With HSE06, we obtain for the point defect Ta_Al in alpha-aluminum oxide (net magnetization 0 μB (q = +2), 1 μB (q = +1)) a transition level above valence band (+2/+1) of 4.42 eV and a transition level below conduction band (+2/+1) of 3.69 eV. Calculations on a bilayer of boron phosphide on WSSe (Se-W-S from the bottom) in AbA Cb stacking (sites lettered from the bottom, anions in capitals, strained to a common lattice) with r²SCAN+rVV10 (remark: not checked against measurements) yield a calculated band gap of 1.1 eV. With ωB97M-V//ωB97X-D3(BJ), we obtain for the gas-phase oxidative addition RuH2(PF3)3 + CH3CH2I → RuH2(C2H5)I(PF3)3 (remark: this method missed its lab check on activation energies; backside and radical paths weren't searched) an activation enthalpy at 298 K (from separated reactants, singlet path) of 70.1 kJ/mol. Calculations on the Y_Al–Zn_Al center in aluminum nitride (charge 0, spin 1/2, about Cs symmetry, nucleus: Zn with 4 N at 1.97 to 2.07 Å, part of the defect, 2.07 Å from the atom with the most spin) with HSE06 (remark: the isotropic part lacks core polarization) yield an isotropic ⁶⁷Zn hyperfine coupling a of -35.2 MHz and an axial ⁶⁷Zn hyperfine coupling b (A∥ = a + 2b) of 4.94 MHz. With r²SCAN+rVV10, we obtain for La,F-codoped monoclinic Hf0.5Zr0.5O2 (P21/c) with La on 12.5% of cation sites and F on 6.25% of anion sites (zero stress, one Hf14Zr14La4O60F4 special quasirandom structure (SQS)) (remark: not checked against measurements) a mean optical permittivity of 4.54. Calculations on a Hf atom (bonded to 6 O at 1.95 to 2.49 Å; 0.8 Å into the amorphous SiO2 from the SiO2/HfO2 interface nearest the channel's lower face) in a stack of HfO2/SiO2 gate stack on Si(001) with HSE06 (remark: one small model of the interface) yield an intrinsic-atomic-orbital (IAO) charge of Hf (ground state) of 1.65 e. Calculations on Mn on Ga's site in zinc-blende GaP in F-43m (charge 0, spin 2, about C3v symmetry, nucleus: P with 4 Ga at 2.36 Å, 5.98 Å from the atom with the most spin, mean of 3 alike) with r²SCAN on HSE06 geometries (remark: the isotropic part lacks core polarization) yield an isotropic ³¹P hyperfine coupling a of 0.38 MHz and an axial ³¹P hyperfine coupling b (A∥ = a + 2b) of -2.00 MHz. With r²SCAN-D4//ωB97X-D3(BJ), we obtain for the gas-phase conversion of NbF5 to Nb(CH3S)F4 via protonolysis by CH3SH with release of HF (remark: the same calculation in ωB97M-V missed its lab check on transition metals' reaction enthalpies) a reaction enthalpy at 298 K of 56.4 kJ/mol. With RPBE on rescaled rev-vdW-DF2 geometries, we obtain for B in place of one Al atom in the top plane of the Al-terminated NiAl(100) surface (remark: the same calculation in rev-vdW-DF2 missed its lab check on pure metals; the clean slab may be magnetic) a substitution energy (B taken from gaseous BH3 minus 3/2 H2, Al returned to solid Al) of 0.17 eV. Calculations on aqueous-phase silicon–nitrogen bond hydrolysis assisted by H3PO4 in silicon nitride modeled as the Si(OH)3-NHSiF3 cluster (1 M etchant, 3 more waters treated explicitly, associative channel, distinct from the lowest-lying path found) with PBE0-D3(BJ)/SMD//B3LYP-D4 (remark: this method missed its lab check; ωB97M-V's Si-N barriers are far below those from measured etch rates) yield a Gibbs energy barrier at 25 °C (largest rise from the reactants or any minimum reached first) of 73.4 kJ/mol. With HSE06 on r²SCAN geometries, we obtain for a Zn atom (neighbours O at 1.96, 2.01, 2.11, 2.15 and 2.30 Å; nearest metal Ga at 2.86 Å; 4.2 Å from the defect) at an O vacancy holding one H (charge 0; as H on metal; the missing O was bonded to 2 Ga and 1 Zn; nearest metals Ga at 1.8 Å, Ga at 1.9 Å, Zn at 3.3 Å, Ga at 3.3 Å and Ga at 3.3 Å) in amorphous Ga-Zn oxide (Ga:Zn = 2:1) (remark: not checked against measurements; a learned potential made the glass; the structure isn't a minimum in HSE06; it may ionize in a larger cell; the isotropic part lacks core polarization; this form is never the stable one in HSE06) an isotropic ⁶⁷Zn hyperfine coupling of 11.6 MHz, a principal ⁶⁷Zn hyperfine value (smallest in size) of 11.2 MHz, a principal ⁶⁷Zn hyperfine value (middle in size) of 11.4 MHz and a principal ⁶⁷Zn hyperfine value (largest in size) of 12.2 MHz. With B3LYP-D4/C-PCM, we obtain for the second transition state in the aqueous cleavage of the Si-C bond of SiF3-CF3 (a cluster model of a low-k film, as made or after a plasma) by HF (3 further explicit waters, etchant at 1 mol/L, associative path; at this point: Si-O forms, Si-C breaks and H transfer) a Si-C distance (bond to the leaving group) of 2.765 Å and a magnitude of the imaginary frequency of 184 cm-1. With ωB97M-V//ωB97X-D3(BJ), we obtain for the product complex of the gas-phase reaction Mo(N(CH3)2)4 + Si(OH)(NH2)3 → Mo(OSi(NH2)3)(N(CH3)2)3 + HN(CH3)2 (singlet; second reactant: a molecular model of a silanol on nitride; surface modeled: silicon nitride) (remark: not checked against measurements; spin-contaminated) an enthalpy at 298 K relative to the separated reactants of -82.0 kJ/mol. Calculations on CHCHCCHC(ads) → CHCCHC(ads) + CH(ads) on Ir(100) with optB88-vdW//rev-vdW-DF2 (remark: not checked against measurements) yield a reaction energy (each species adsorbed separately) of -0.26 eV. With ωB97M-V//r²SCAN+rVV10, we obtain for the ligand transfer Cl* + HCOOH → HCOO* + HCl, which hands HCOO to a top Hf atom (originally bonded to 4 O and 3 Cl) on chlorinated m-HfO2(-111), Cl areal density 9.2 × 10¹⁴ cm⁻² (in-plane supercell area: 1.31 nm2) (remark: r2SCAN+rVV10 missed its lab check on barriers; a far lower form of the product probably exists; a lower path may exist; includes the strain of a crowded layer) a reverse barrier (from the adsorbed products) of 0.28 eV. With r2SCAN, we obtain for the N_O–W_In center in bixbyite indium(III) oxide in Ia-3 (charge +2, C1 symmetry, local vibrational mode: the 2nd highest of 6, mostly of atoms other than the defect's N) (remark: its lab check passed, but had no case like this) a harmonic wavenumber of 692 cm-1 and a harmonic wavenumber (¹⁵N in place of ¹⁴N at the defect's N) of 691 cm-1.